{"formula": "Br3 Cl1 Cu4", "sg": "P-43m", "xc": "r2SCAN+rVV10", "net moment [μB per atom]": 0.00}
{"formula": "In4 K1 Ni1", "sg": "P4/nbm", "xc": "r2SCAN", "net moment [μB per atom]": 0.00}
{"formula": "Cs1 Pt1", "sg": "P6_3/mmc", "xc": "PBE", "net moment [μB per atom]": 0.00}
{"formula": "Mg1 Zr1", "sg": "Pm-3m", "xc": "r2SCAN", "net moment [μB per atom]": 0.00}
{"formula": "Cl2 Hg1", "sg": "C2/m", "xc": "r2SCAN+D4", "net moment [μB per atom]": 0.00}
{"formula": "hexagonal NbSi2", "xc": "r2SCAN", "net moment [μB per atom]": 0.00}
{"formula": "LaGeBO5", "sg": "P31", "xc": "r2SCAN", "net moment [μB per atom]": 0.00}
{"formula": "Bi1 Ga1 O6 Sr2", "sg": "P2_1/c", "xc": "r2SCAN", "net moment [μB per atom]": 0.00}
{"formula": "N2 Nb1 Zr1", "sg": "R-3m", "xc": "PBE", "net moment [μB per atom]": 0.00}
{"formula": "Nb1 S2", "sg": "P-6m2", "xc": "optB86b-vdW", "net moment [μB per atom]": 0.00}
{"formula": "SnP", "sg": "I4mm", "xc": "r2SCAN+rVV10", "net moment [μB per atom]": 0.00}
{"formula": "Ba1 Cu1 N1", "sg": "I4/mmm", "xc": "r2SCAN+rVV10", "net moment [μB per atom]": 0.00}
{"formula": "Ho2 Pt1 Ru1", "sg": "I4/mmm", "xc": "r2SCAN", "remark": "4f moments left out", "net moment [μB per atom]": 0.00}
{"formula": "C1 Pa1", "sg": "P4/mmm", "xc": "r2SCAN+rVV10", "net moment [μB per atom]": 0.00}
{"formula": "Th3Ir", "sg": "Pm-3m", "xc": "PBE", "net moment [μB per atom]": 0.00}
{"formula": "Cs2 O2 Zn1", "sg": "C2/m", "xc": "r2SCAN", "net moment [μB per atom]": 0.00}
{"formula": "Ga2 Hg1 S3 Se1", "sg": "P1", "xc": "HSE06+D3", "net moment [μB per atom]": 0.00}
{"formula": "Ga3 Ge2 Ir1 Sc3", "sg": "Pm", "xc": "r2SCAN", "net moment [μB per atom]": 0.00}
{"formula": "Cu1 Ga1 Pt2", "sg": "Fm-3m", "xc": "PBE", "net moment [μB per atom]": 0.00}
{"formula": "Hf4 Ir1 Tl1", "sg": "P4/mmm", "xc": "r2SCAN", "net moment [μB per atom]": 0.00}
{"formula": "Cu1 K1 Te1", "sg": "P-6m2", "xc": "r2SCAN+rVV10", "net moment [μB per atom]": 0.00}
{"formula": "CsCaAs", "sg": "P4/nmm", "xc": "r2SCAN+rVV10", "net moment [μB per atom]": 0.00}
{"formula": "LiGaI2", "sg": "I41/amd", "xc": "r2SCAN+rVV10", "net moment [μB per atom]": 0.00}
{"formula": "Ni12 Sn3 Te2", "sg": "C2/m", "xc": "r2SCAN", "net moment [μB per atom]": 0.00}
{"formula": "UPt3Ge", "sg": "P4mm", "xc": "r2SCAN", "net moment [μB per atom]": 0.00}
{"formula": "Mg1 Pd1 Sn1", "sg": "Pnma", "xc": "r2SCAN", "net moment [μB per atom]": 0.00}
{"formula": "Nb1 Os1 P1", "sg": "Pnma", "xc": "r2SCAN", "net moment [μB per atom]": 0.00}
{"formula": "Br1 La1 O1", "sg": "Cmcm", "xc": "r2SCAN+D4", "net moment [μB per atom]": 0.00}
{"formula": "In3Te2Se2", "sg": "P-3m1", "xc": "optB86b-vdW", "net moment [μB per atom]": 0.00}
{"formula": "Al1 As3 Ga3 Sb1", "sg": "P6_3mc", "xc": "r2SCAN+rVV10", "net moment [μB per atom]": 0.00}
{"formula": "Cl10 Mg4 Zn1", "sg": "R-3m", "xc": "r2SCAN+rVV10", "net moment [μB per atom]": 0.00}
{"formula": "Cu1 Ni1 Sb2", "sg": "Pnnm", "xc": "r2SCAN", "net moment [μB per atom]": 0.00}